First-principles data

4H-SiC, tungsten replacing carbon ($\mathrm{W_{C}}$), 4H polytype, C(h) site, neutral, W relaxed off-site into an interstitial-vacancy-like configuration, defect concentration 1×10²⁰ cm⁻³, directionally averaged / r2SCAN + T-matrix and Boltzmann transport (remark: this method missed its lab check) / lattice thermal conductivity at 300 K (with only the defect's mass change) 134 W/(m K) / lattice thermal conductivity at 300 K (with only the defect's force-constant change) 210 W/(m K)